Calculated properties

r2SCAN+rVV10 with independent particles and HSE06's gap, where absorption reaches 1 per μm gives CuCaBO3 [P21/m] (remark: 0.46 eV above the gap) a photon energy at α = 1 × 10⁴ cm⁻¹ of 3.37 eV.